Computed values

Compound; Case; Theory; Remark; F-C distance at the transition state (a bond that the reaction breaks) [Å]; Lower bound on the transition state's imaginary frequency [cm-1]
clean surface of amorphous HfO2; etch step CH3F(g) → CH3 (on 1 O) + F (on 1 Hf) (CH3F breaking its C-F bond), simulation cell with a 1.19 nm² cross-section parallel to the surface; r2SCAN+rVV10; one patch of a glass that a learned potential made; 1.96; 467